Q: What does PBEsol give for Ba2NiPtO6 (P3m1, #156)?
A: The bulk modulus B is 72 GPa.

Q: What does r2SCAN give for SrPdFeAl5 (Imm2)?
A: The crystal density is 4.290 g cm⁻³, the average nearest-neighbor distance is 2.561 Å, the cell length a is 4.044 Å, the unit-cell parameter b is 7.374 Å, the c lattice constant is 9.988 Å and the average of the 7 shortest interatomic distances from the Fe site is 2.507 Å.

Q: What does HSE06 give for RbNbCl6 (C2/m, #12) (fixed RbVCl6 cell)?
A: The theoretical lowest direct band-gap energy E_dir is 3.415 eV.

Task: estimate the MACE-MPA-0 (machine-learned potential) result for V2WO8 (Cmm2) (-1% biaxial strain in the (001) plane).
Answer: cell volume per atom 13.3 Å3/atom

Q: What does N12 give for Nb3W3Mo2 (Cmm2, #35)?
A: The theoretical electronic band gap is 0.00 eV.

Q: What does PBEsol+SOC give for CsIrF6 (R-3m, #166) (-0.75% uniaxial strain parallel to [0001])?
A: The theoretical electronic band gap is 0.39 eV.

Q: What does HSEsol give for Co4Ga3Al (R-3m, #166) (under 6 GPa)?
A: The DOS near EF (about ±0.2 eV) is 0.237 states/eV per atom.

Q: What does PBEsol give for Sc4CoCu3 (P4/mmm)?
A: The formation energy per atom is -0.29 eV per atom.

Q: What does r2SCAN+rVV10 give for V6WFe (Amm2)?
A: The theoretical electronic band gap is 0.00 eV.

Q: What does HSE06 give for YbAsO4 (I41/amd, #141) (+3% [001] uniaxial strain, lateral dimensions fixed) (remark: 4f levels left out)?
A: The theoretical electronic band gap is 5.71 eV.

Q: What does PBEsol+DMFT give for Ti2Cu3 (P4/nmm, #129)?
A: The long-time d-shell moment in the paramagnet (maximum over sites) is 0.363 Bohr magnetons, the largest instantaneous d-shell magnetic moment is 1.696 Bohr magnetons and the quasiparticle mass enhancement 1/Z is 1.388.

Q: What does MACE-MPA-0 (machine-learned potential) give for Ni8Mg (I4/mmm, #139)?
A: The stiffness matrix element C44 is 111.4 GPa, the Voigt-Reuss-Hill Poisson ratio ν_VRH is 0.299, the vL (polycrystal) is 5.706 km/s, the S-wave velocity of the polycrystalline material is 3.055 km/s and the θD from elastic constants is 451.0 K.

Q: What does EAM (force field) give for Co3Ni4Pd (P2/m, #10)?
A: The modulus of rigidity (Hill average) is 64.70 GPa, the Young's modulus E in the Hill approximation is 172.4 GPa, the Voigt-Reuss-Hill Poisson ratio ν_VRH is 0.333, the vL (polycrystal) is 5.269 km/s, the S-wave velocity of the polycrystalline material is 2.638 km/s and the θD from elastic constants is 389.6 K.

Q: What does r2SCAN give for HfCo6Sn (P4/mmm, #123) (remark: doubtful)?
A: The formation energy per atom is 0.02 eV per atom.

Q: What does rev-vdW-DF2 give for ScGeTe4 (Cmc21, #36)?
A: The formation energy per atom is -0.51 eV per atom.

Q: What does r2SCAN give for Hf3Zr3Ta2N2 (Fmmm, #69)?
A: The formation energy per atom is -0.75 eV per atom.